r²SCAN gives Sr2LuRhO6 (P21/c, monoclinic) a 5d orbital population per Lu atom (occupied states) of 1.4, a lutetium 5d band centre (filled states only, Fermi level at zero) of -3.38 eV, a 4f orbital population per Lu atom (occupied states) of 14, a lutetium 4f band centre (filled states only, Fermi level at zero) of -2.46 eV, a 4d orbital population per Rh atom (occupied states) of 6.7 and a rhodium 4d band centre (filled states only, Fermi level at zero) of -4.39 eV. r²SCAN predicts that TaNb2C2 (R-3m) has an EFG tensor eigenvalue V_zz for Ta of -5.38 ×10²¹ V/m², a quadrupole asymmetry parameter for tantalum of 0.00, a size of the Ta NMR quadrupolar coupling C_Q of 412 MHz, a highest nuclear quadrupole resonance frequency of tantalum of 88.3 MHz, an EFG tensor eigenvalue V_zz for Nb of -1.70 ×10²¹ V/m² and a quadrupole asymmetry parameter for niobium of 0.00.